Simulation summary

DFT-r2SCAN run on Sc3InS (Pm-3m) finished: ΔEf = -1.03 eV/atom
r2SCAN+rVV10 run on AgRhBa4 (C2/c) finished: ρλ figure of merit along the worst transport axis = 103 ×10⁻¹⁶ Ω m²
DFT-r2SCAN run on CoHfC (P-62m) finished: number of electrons in occupied 5d states per Hf atom = 3.1, normalized first moment of the occupied Hf 5d projected density of states about EF = -3.98 eV, number of electrons in occupied 3d states per Co atom = 7.7, normalized first moment of the occupied Co 3d projected density of states about EF = -2.61 eV, number of electrons in occupied 2p states per C atom = 3.4, normalized first moment of the occupied C 2p projected density of states about EF = -4.55 eV
DFT-r2SCAN run on WTiC (P2_1/c) finished: number of electrons in occupied 3d states per Ti atom = 2.8, normalized first moment of the occupied Ti 3d projected density of states about EF = -2.39 eV, number of electrons in occupied 5d states per W atom = 4.8, normalized first moment of the occupied W 5d projected density of states about EF = -3.32 eV, number of electrons in occupied 2p states per C atom = 3.3, normalized first moment of the occupied C 2p projected density of states about EF = -4.87 eV